Relaxed structures from a DFT study of Mn on Ge's site at the 30° Shockley partial in Ge (Fd-3m)

They can include metastable forms and reference structures, such as a clean host or a free molecule. Learned potentials proposed many of the starting structures, and made any amorphous part.

The defect in the dipole's cell (Ge575Mn, charge -2, net moment 3.5 μB), relaxed in r2SCAN:
576
Lattice="21.4749 -19.7064 0.976 20.3655 19.7064 -0.8394 0 0 16.0607" pbc="T T T"
Ge 12.511 9.428 -0.343
Ge 28.772 10.248 -0.272
Ge 17.223 6.149 -0.161
Ge 26.497 6.958 -0.179
Ge 26.473 9.408 -0.192
Ge 14.849 10.248 -0.219
Ge 14.869 12.721 -0.206
Ge 17.28 3.689 -0.087
Ge 24.251 3.683 -0.07
Ge 24.191 6.137 -0.13
Ge 19.545 6.962 -0.131
Ge 19.523 9.422 -0.149
Ge 21.844 10.236 -0.143
Ge 21.849 12.695 -0.117
Ge 17.21 13.535 -0.131
Ge 24.166 13.514 -0.142
Ge 17.263 16 -0.054
Ge 24.203 15.971 -0.076
Ge 21.947 2.86 -0.046
Ge 19.61 16.814 -0.027
Ge 19.747 -0.416 0.091
Ge 15.199 0.406 0.08
Ge 22.047 0.404 0.07
Ge 12.935 -0.43 0.164
Ge 12.969 -2.901 0.294
Ge 26.892 -2.869 0.264
Ge 31.635 -3.649 0.431
Ge 10.746 -6.303 0.465
Ge 31.628 -6.124 0.512
Ge 10.74 -3.897 0.463
Ge 8.41 -7.027 0.588
Ge 6.14 -2.896 0.704
Ge 33.94 -2.763 0.691
Ge 6.202 -0.411 0.877
Ge 3.947 0.427 0.974
Ge 41.285 -0.42 1.114
Ge 38.998 0.416 1.165
Ge 4.23 2.885 1.194
Ge 6.598 3.686 1.274
Mn 34.25 -0.402 1.357
Ge 6.647 6.153 1.363
Ge 34.573 3.74 1.505
Ge 34.581 6.184 1.544
Ge 8.995 6.942 1.577
Ge 11.343 10.28 1.635
Ge 13.711 6.139 1.747
Ge 29.964 7 1.684
Ge 29.945 9.441 1.703
Ge 9.601 -0.653 1.799
Ge 11.437 2.81 1.756
Ge 32.289 2.89 1.767
Ge 13.755 3.672 1.839
Ge 27.672 6.146 1.815
Ge 16.038 6.965 1.829
Ge 16.025 9.431 1.801
Ge 25.314 10.226 1.824
Ge 25.313 12.676 1.845
Ge 18.461 2.864 1.944
Ge 25.426 2.862 1.937
Ge 20.774 3.681 1.95
Ge 27.722 3.691 1.876
Ge 20.714 6.138 1.887
Ge 23.027 6.955 1.878
Ge 23.002 9.41 1.861
Ge 18.355 10.246 1.853
Ge 18.367 12.709 1.877
Ge 20.696 13.523 1.899
Ge 25.559 0.405 2.028
Ge 20.746 15.982 1.971
Ge 23.071 16.807 1.956
Ge 16.288 -0.42 2.14
Ge 23.257 -0.419 2.065
Ge 30.111 -0.383 2.071
Ge 11.75 0.384 2.144
Ge 18.587 0.409 2.097
Ge 18.763 -16.815 2.189
Ge 21.083 -15.986 2.169
Ge 21.138 -13.527 2.247
Ge 21.068 -3.691 2.209
Ge 16.42 -2.876 2.229
Ge 23.38 -2.874 2.212
Ge 16.52 -12.693 2.308
Ge 23.462 -12.71 2.26
Ge 16.522 -10.243 2.334
Ge 23.478 -10.248 2.292
Ge 18.833 -9.421 2.292
Ge 25.806 -9.436 2.338
Ge 18.811 -6.966 2.28
Ge 25.795 -6.972 2.319
Ge 21.124 -6.147 2.267
Ge 14.128 -3.713 2.298
Ge 28.086 -3.686 2.314
Ge 14.171 -6.167 2.352
Ge 28.121 -6.151 2.397
Ge 9.581 -3.01 2.437
Ge 30.4 -2.822 2.373
Ge 30.491 -10.278 2.503
Ge 11.896 -9.464 2.462
Ge 11.881 -7.025 2.484
Ge 32.296 0.534 2.548
Ge 32.833 -6.938 2.555
Ge 7.255 -6.22 2.615
Ge 35.168 -6.096 2.741
Ge 7.277 -3.781 2.656
Ge 35.178 -3.598 2.751
Ge 7.576 0.375 2.8
Ge 37.563 -2.852 2.921
Ge 2.832 -0.427 2.975
Ge 0.55 0.418 3.033
Ge 37.799 -0.384 3.148
Ge 35.543 0.544 3.257
Ge 7.8 2.825 3.262
Ge 35.717 2.966 3.506
Ge 10.175 6.081 3.62
Ge 33.432 7.005 3.573
Ge 10.171 3.584 3.69
Ge 31.117 3.863 3.705
Ge 31.098 6.273 3.702
Ge 12.51 6.944 3.725
Ge 12.512 9.431 3.67
Ge 28.79 10.232 3.74
Ge 26.509 6.963 3.829
Ge 26.479 9.415 3.82
Ge 14.843 10.268 3.785
Ge 14.854 12.751 3.791
Ge 14.952 2.855 3.891
Ge 28.881 2.878 3.883
Ge 17.274 3.681 3.93
Ge 24.258 3.68 3.941
Ge 17.217 6.143 3.854
Ge 24.202 6.137 3.882
Ge 19.54 6.96 3.884
Ge 19.522 9.42 3.862
Ge 21.844 10.237 3.87
Ge 21.856 12.697 3.893
Ge 17.2 13.543 3.88
Ge 24.177 13.514 3.87
Ge 17.243 16.009 3.95
Ge 24.224 15.973 3.932
Ge 28.89 0.407 4.031
Ge 21.954 2.861 3.967
Ge 19.59 16.816 3.989
Ge 19.796 -0.414 4.093
Ge 26.628 -0.42 4.098
Ge 15.075 0.402 4.128
Ge 22.095 0.406 4.071
Ge 22.218 -16.817 4.166
Ge 24.556 -15.988 4.188
Ge 17.654 -15.95 4.23
Ge 17.593 -3.696 4.236
Ge 24.558 -3.697 4.244
Ge 19.896 -2.87 4.206
Ge 12.768 -0.457 4.241
Ge 17.68 -13.503 4.296
Ge 24.619 -13.527 4.27
Ge 19.992 -12.689 4.264
Ge 26.958 -12.715 4.336
Ge 19.996 -10.235 4.296
Ge 22.314 -9.422 4.297
Ge 15.344 -6.975 4.346
Ge 22.292 -6.966 4.284
Ge 17.649 -6.15 4.29
Ge 24.612 -6.155 4.31
Ge 12.971 -2.904 4.316
Ge 26.871 -2.868 4.282
Ge 13.067 -10.27 4.437
Ge 26.985 -10.245 4.359
Ge 15.365 -9.425 4.353
Ge 29.335 -6.944 4.43
Ge 29.324 -9.428 4.482
Ge 10.699 -6.175 4.489
Ge 31.67 -6.074 4.526
Ge 10.683 -3.712 4.495
Ge 31.684 -3.576 4.452
Ge 8.407 -7.027 4.604
Ge 6.184 -2.927 4.708
Ge 34.076 -2.806 4.825
Ge 6.402 -0.461 4.822
Ge 4.101 0.407 4.936
Ge 32.276 0.659 5.056
Ge 41.211 -0.419 5.154
Ge 38.919 0.425 5.212
Ge 4.254 2.876 5.197
Ge 34.449 -0.372 5.264
Ge 6.614 3.678 5.268
Ge 6.658 6.149 5.367
Ge 34.579 3.815 5.519
Ge 34.585 6.239 5.573
Ge 9.002 6.942 5.586
Ge 11.344 10.281 5.649
Ge 32.285 3.019 5.65
Ge 29.957 7.009 5.748
Ge 29.944 9.447 5.745
Ge 11.406 2.792 5.786
Ge 13.701 6.127 5.765
Ge 27.663 6.153 5.837
Ge 16.03 6.962 5.84
Ge 16.021 9.432 5.804
Ge 25.313 10.222 5.839
Ge 13.738 3.655 5.859
Ge 27.71 3.7 5.882
Ge 20.716 6.139 5.897
Ge 23.03 6.954 5.887
Ge 23.001 9.408 5.873
Ge 18.353 10.243 5.862
Ge 18.37 12.707 5.881
Ge 25.307 12.671 5.865
Ge 20.7 13.522 5.907
Ge 30.231 -0.366 5.978
Ge 18.467 2.863 5.955
Ge 25.417 2.865 5.961
Ge 20.777 3.682 5.962
Ge 20.754 15.982 5.973
Ge 23.082 16.809 5.958
Ge 16.326 -0.421 6.105
Ge 23.218 -0.419 6.119
Ge 18.616 0.409 6.079
Ge 25.506 0.409 6.1
Ge 18.754 -16.812 6.219
Ge 21.079 -15.984 6.192
Ge 21.063 -3.69 6.228
Ge 16.425 -2.877 6.235
Ge 23.373 -2.873 6.232
Ge 21.132 -13.524 6.264
Ge 16.531 -12.676 6.322
Ge 23.458 -12.703 6.279
Ge 23.48 -10.241 6.307
Ge 18.837 -9.414 6.31
Ge 18.81 -6.962 6.302
Ge 25.804 -6.961 6.332
Ge 21.122 -6.146 6.286
Ge 14.134 -3.716 6.319
Ge 28.1 -3.663 6.323
Ge 11.58 0.358 6.267
Ge 16.526 -10.229 6.352
Ge 11.897 -9.466 6.45
Ge 25.81 -9.427 6.356
Ge 11.885 -7.03 6.447
Ge 14.177 -6.17 6.36
Ge 28.135 -6.133 6.408
Ge 30.431 -2.804 6.393
Ge 30.494 -10.278 6.517
Ge 32.835 -6.937 6.576
Ge 7.248 -6.227 6.636
Ge 9.549 -3.001 6.586
Ge 7.254 -3.79 6.704
Ge 35.178 -6.136 6.784
Ge 35.213 -3.661 6.858
Ge 2.896 -0.424 6.924
Ge 7.396 0.412 6.922
Ge 37.579 -2.872 6.958
Ge 0.608 0.417 6.992
Ge 37.747 -0.403 7.223
Ge 9.533 -0.648 7.26
Ge 7.765 2.846 7.294
Ge 35.445 0.454 7.367
Ge 35.658 2.919 7.493
Ge 10.167 6.084 7.638
Ge 33.427 7.028 7.603
Ge 10.152 3.591 7.711
Ge 31.153 3.719 7.73
Ge 31.134 6.176 7.722
Ge 12.504 6.943 7.741
Ge 12.513 9.427 7.684
Ge 26.497 6.959 7.85
Ge 26.472 9.409 7.838
Ge 14.852 10.245 7.804
Ge 28.773 10.249 7.758
Ge 14.876 12.716 7.815
Ge 14.967 2.854 7.902
Ge 28.868 2.896 7.893
Ge 17.281 3.688 7.94
Ge 17.224 6.148 7.863
Ge 24.19 6.139 7.901
Ge 19.546 6.962 7.896
Ge 19.523 9.422 7.875
Ge 21.845 10.236 7.884
Ge 21.85 12.695 7.909
Ge 17.217 13.525 7.894
Ge 24.167 13.512 7.886
Ge 29.053 0.448 7.99
Ge 21.945 2.861 7.985
Ge 24.248 3.685 7.96
Ge 17.278 15.986 7.968
Ge 24.203 15.97 7.95
Ge 19.62 16.811 8
Ge 19.744 -0.415 8.125
Ge 26.753 -0.41 8.081
Ge 15.201 0.405 8.11
Ge 22.042 0.406 8.105
Ge 22.235 -16.817 8.173
Ge 17.615 -15.978 8.249
Ge 24.572 -15.991 8.191
Ge 19.886 -2.87 8.224
Ge 12.937 -0.431 8.194
Ge 17.661 -13.521 8.316
Ge 24.626 -13.529 8.277
Ge 19.979 -12.702 8.282
Ge 26.966 -12.723 8.346
Ge 19.993 -10.244 8.311
Ge 22.313 -9.425 8.313
Ge 22.297 -6.965 8.298
Ge 17.637 -6.147 8.308
Ge 24.619 -6.149 8.324
Ge 17.584 -3.692 8.254
Ge 24.566 -3.688 8.257
Ge 12.97 -2.902 8.324
Ge 26.887 -2.864 8.295
Ge 26.987 -10.251 8.372
Ge 15.359 -9.425 8.373
Ge 15.332 -6.976 8.366
Ge 29.328 -6.946 8.447
Ge 13.047 -10.236 8.462
Ge 29.323 -9.431 8.496
Ge 10.747 -6.305 8.496
Ge 31.663 -6.086 8.548
Ge 10.74 -3.898 8.494
Ge 31.666 -3.589 8.484
Ge 8.41 -7.027 8.618
Ge 6.141 -2.898 8.731
Ge 34.04 -2.827 8.882
Ge 6.207 -0.413 8.9
Ge 3.953 0.427 8.994
Ge 41.303 -0.424 9.13
Ge 39.02 0.419 9.183
Ge 4.234 2.885 9.223
Ge 6.6 3.685 9.303
Ge 34.27 -0.384 9.38
Ge 6.648 6.152 9.392
Ge 34.567 3.768 9.546
Ge 34.583 6.207 9.583
Ge 8.996 6.94 9.606
Ge 29.956 7.015 9.726
Ge 29.941 9.452 9.741
Ge 11.346 10.271 9.664
Ge 9.6 -0.653 9.827
Ge 11.437 2.808 9.785
Ge 32.263 2.997 9.775
Ge 13.712 6.136 9.775
Ge 27.666 6.154 9.85
Ge 16.03 9.421 9.823
Ge 13.755 3.67 9.868
Ge 27.714 3.7 9.91
Ge 20.712 6.141 9.917
Ge 16.041 6.958 9.854
Ge 23.027 6.956 9.909
Ge 23.001 9.411 9.891
Ge 18.357 10.239 9.88
Ge 25.313 10.226 9.855
Ge 18.373 12.7 9.904
Ge 25.311 12.677 9.876
Ge 20.7 13.518 9.927
Ge 18.46 2.866 9.974
Ge 25.42 2.866 9.97
Ge 20.773 3.684 9.981
Ge 20.752 15.977 10.001
Ge 23.076 16.805 9.984
Ge 23.25 -0.417 10.102
Ge 30.096 -0.392 10.072
Ge 18.586 0.411 10.13
Ge 25.549 0.41 10.068
Ge 18.767 -16.816 10.222
Ge 21.087 -15.987 10.198
Ge 21.065 -3.69 10.24
Ge 23.376 -2.872 10.243
Ge 16.287 -0.418 10.173
Ge 11.75 0.383 10.174
Ge 21.138 -13.528 10.276
Ge 16.524 -12.687 10.342
Ge 23.463 -12.709 10.29
Ge 23.48 -10.248 10.322
Ge 18.834 -9.42 10.323
Ge 18.811 -6.965 10.311
Ge 25.798 -6.969 10.348
Ge 21.123 -6.146 10.297
Ge 14.127 -3.711 10.33
Ge 28.084 -3.679 10.344
Ge 16.42 -2.874 10.261
Ge 16.523 -10.238 10.367
Ge 25.808 -9.433 10.369
Ge 14.171 -6.164 10.384
Ge 28.126 -6.145 10.428
Ge 30.405 -2.822 10.424
Ge 32.253 0.636 10.409
Ge 30.493 -10.28 10.533
Ge 11.894 -9.457 10.502
Ge 11.88 -7.02 10.52
Ge 9.58 -3.01 10.467
Ge 32.842 -6.949 10.59
Ge 7.254 -6.221 10.646
Ge 7.276 -3.781 10.687
Ge 35.192 -6.16 10.791
Ge 7.574 0.373 10.829
Ge 35.239 -3.693 10.867
Ge 37.61 -2.894 10.964
Ge 2.849 -0.429 10.995
Ge 0.572 0.415 11.05
Ge 37.906 -0.435 11.181
Ge 35.646 0.391 11.297
Ge 7.799 2.823 11.291
Ge 35.701 2.876 11.494
Ge 10.175 6.076 11.649
Ge 33.434 7.002 11.617
Ge 10.17 3.581 11.719
Ge 31.096 6.282 11.741
Ge 12.513 9.419 11.701
Ge 31.11 3.874 11.755
Ge 12.509 6.936 11.754
Ge 14.853 10.232 11.818
Ge 28.788 10.234 11.779
Ge 14.875 12.698 11.832
Ge 14.951 2.856 11.922
Ge 28.877 2.885 11.914
Ge 17.217 6.144 11.885
Ge 24.2 6.139 11.915
Ge 19.54 6.96 11.916
Ge 26.506 6.966 11.866
Ge 19.522 9.421 11.895
Ge 26.477 9.417 11.854
Ge 21.843 10.237 11.902
Ge 21.856 12.696 11.926
Ge 17.212 13.517 11.915
Ge 24.176 13.514 11.901
Ge 21.954 2.863 11.999
Ge 17.273 3.682 11.961
Ge 24.257 3.683 11.976
Ge 17.264 15.977 12
Ge 24.224 15.973 11.964
Ge 19.604 16.806 12.023
Ge 19.795 -0.412 12.127
Ge 26.65 -0.415 12.124
Ge 22.094 0.408 12.107
Ge 28.921 0.414 12.06
Ge 22.223 -16.819 12.195
Ge 24.56 -15.989 12.216
Ge 19.895 -2.869 12.238
Ge 15.073 0.403 12.16
Ge 17.636 -15.985 12.258
Ge 17.67 -13.527 12.327
Ge 24.62 -13.528 12.3
Ge 19.984 -12.704 12.294
Ge 19.991 -10.246 12.326
Ge 22.31 -9.428 12.326
Ge 22.29 -6.97 12.313
Ge 24.611 -6.156 12.339
Ge 17.649 -6.15 12.321
Ge 17.593 -3.695 12.267
Ge 24.556 -3.697 12.272
Ge 12.97 -2.903 12.348
Ge 26.869 -2.867 12.311
Ge 12.766 -0.456 12.273
Ge 26.959 -12.717 12.366
Ge 26.985 -10.247 12.389
Ge 15.366 -9.423 12.386
Ge 15.344 -6.974 12.378
Ge 13.069 -10.271 12.474
Ge 29.324 -9.433 12.512
Ge 29.334 -6.949 12.46
Ge 10.697 -6.171 12.523
Ge 10.681 -3.709 12.527
Ge 31.692 -3.597 12.491
Ge 8.405 -7.024 12.639
Ge 31.672 -6.092 12.558
Ge 6.184 -2.927 12.739
Ge 34.088 -2.85 12.873
Ge 6.4 -0.461 12.854
Ge 4.099 0.405 12.969
Ge 32.351 0.614 12.983
Ge 41.261 -0.429 13.175
Ge 38.993 0.415 13.232
Ge 4.253 2.874 13.228
Ge 34.511 -0.428 13.302
Ge 6.612 3.675 13.298
Ge 6.655 6.145 13.397
Ge 34.601 3.747 13.542
Ge 34.597 6.19 13.597
Ge 9 6.935 13.615
Ge 32.302 2.969 13.661
Ge 11.341 10.267 13.678
Ge 11.405 2.792 13.817
Ge 13.7 6.126 13.798
Ge 29.962 7 13.793
Ge 16.024 9.424 13.846
Ge 29.945 9.441 13.781
Ge 13.736 3.654 13.891
Ge 27.716 3.699 13.92
Ge 20.715 6.14 13.93
Ge 27.665 6.152 13.87
Ge 16.031 6.957 13.876
Ge 23.028 6.955 13.92
Ge 22.999 9.409 13.906
Ge 18.355 10.239 13.9
Ge 25.311 10.223 13.872
Ge 18.373 12.702 13.924
Ge 25.306 12.672 13.899
Ge 20.702 13.52 13.942
Ge 30.288 -0.379 13.984
Ge 18.465 2.865 13.987
Ge 25.422 2.864 13.993
Ge 20.776 3.683 13.994
Ge 20.757 15.98 14.013
Ge 23.084 16.809 13.993
Ge 16.324 -0.421 14.136
Ge 23.232 -0.418 14.148
Ge 18.613 0.41 14.111
Ge 25.526 0.408 14.13
Ge 18.76 -16.819 14.247
Ge 21.08 -15.985 14.219
Ge 21.133 -13.527 14.294
Ge 23.458 -12.705 14.308
Ge 23.478 -10.244 14.337
Ge 18.835 -9.421 14.34
Ge 18.809 -6.966 14.331
Ge 21.121 -6.148 14.316
Ge 14.133 -3.716 14.35
Ge 21.064 -3.691 14.258
Ge 28.093 -3.67 14.347
Ge 16.424 -2.877 14.267
Ge 23.375 -2.874 14.262
Ge 11.577 0.359 14.299
Ge 16.53 -12.689 14.352
Ge 16.525 -10.239 14.381
Ge 25.808 -9.431 14.385
Ge 25.801 -6.965 14.36
Ge 14.176 -6.169 14.391
Ge 28.13 -6.141 14.436
Ge 30.423 -2.825 14.419
Ge 30.49 -10.287 14.547
Ge 11.896 -9.466 14.482
Ge 11.884 -7.029 14.479
Ge 32.83 -6.957 14.609
Ge 9.547 -2.998 14.618
Ge 7.245 -6.224 14.669
Ge 7.253 -3.787 14.737
Ge 35.184 -6.183 14.801
Ge 35.209 -3.73 14.892
Ge 37.573 -2.887 14.982
Ge 2.896 -0.423 14.964
Ge 0.608 0.414 15.036
Ge 7.391 0.412 14.956
Ge 37.812 -0.416 15.204
Ge 9.529 -0.646 15.294
Ge 7.763 2.846 15.326
Ge 35.525 0.348 15.433
Ge 35.679 2.842 15.519
Ge 33.435 7.006 15.622
Ge 10.151 3.591 15.742
Ge 10.166 6.084 15.67
Ge 31.188 3.66 15.775
Ge 31.152 6.133 15.751
Ge 12.503 6.944 15.773
Ge 14.966 2.855 15.933
Ge 28.885 2.884 15.922
Ge 29.102 0.438 16.019
Ge 26.787 -0.414 16.106
Ge 22.231 -16.82 16.205
Ge 24.567 -15.995 16.222
Ge 17.609 -15.986 16.275
Ge 17.663 -13.529 16.345
Ge 24.621 -13.535 16.308
Ge 19.979 -12.705 16.312
Ge 19.993 -10.246 16.342
Ge 22.312 -9.426 16.343
Ge 22.297 -6.966 16.328
Ge 17.637 -6.15 16.337
Ge 17.585 -3.694 16.283
Ge 24.569 -3.689 16.286
Ge 19.887 -2.871 16.254
Ge 26.959 -12.733 16.375
Ge 26.977 -10.264 16.402
Ge 15.359 -9.431 16.401
Ge 15.332 -6.98 16.395
Ge 24.62 -6.15 16.354
Ge 13.05 -10.253 16.484
Ge 29.31 -9.451 16.525
Ge 29.306 -6.976 16.475
